First-principles data

formula & case & method & remark & result \\
\hline
self-trapped holes (peroxide, charge state +2) in amorphous Ga-Zn-O (Ga:Zn = 2:1) & on atoms within a few Å of an O site at the VBM, initially bonded to Ga (1.86 Å), Zn (1.88 Å) and Zn (2.00 Å) & DD-PBE0 & a learned potential made the glass; not checked against measurements, and a related check on crystals missed; one site in one model; includes a lasting rearrangement of the glass & transition level below conduction band (+2/0) 2.94 eV; transition level above valence band (+2/0) 1.30 eV \\
N_O in amorphous In-Ga oxide (In:Ga = 1:2) & host O site with Ga/In/In/Ga neighbours originally at 1.85/2.12/2.19/2.21 Å & HISS & a learned potential made the glass; not checked against measurements, and a related check on crystals missed; a single hole may be bound too weakly; one site in one model; a lower form of another sort isn't counted & transition level below conduction band (+1/0) 0.39 eV; transition level below conduction band (0/-1) 3.49 eV; transition level above valence band (+1/0) 3.49 eV; transition level above valence band (0/-1) 0.39 eV \\